{"compound": "polar orthorhombic HfO2", "space_group": "Pca21", "system": "Si atom occupying a Hf lattice site adjacent to a Si atom occupying a Hf lattice site, charge +1, spin 1/2, about C1 symmetry, nucleus: Hf with 7 O at 2.09 to 2.26 Å, 3.71 Å from the atom with the most spin", "method": "r²SCAN on HSE06 geometries", "remark": "a lower, rearranged state exists; the electron may be partly the host's own; the isotropic part lacks core polarization", "isotropic hyperfine coupling constant of ¹⁷⁷Hf [MHz]": -5.32, "axial part (A∥ − A_iso)/2 of the ¹⁷⁷Hf hyperfine tensor [MHz]": 0.22}